First-principles data

crystal	symmetry	functional	remark	ΔH_mix relative to Hf₃TiO₈ (I4̄2m) and Hf₃ZrO₈ (I4̄2m) [meV per atom]
ordered Hf₀.₇₅Zr₀.₁₂₅Ti₀.₁₂₅O₂	Amm2	r2SCAN	doubtful: it includes the strain energy of another functional's geometry	12.26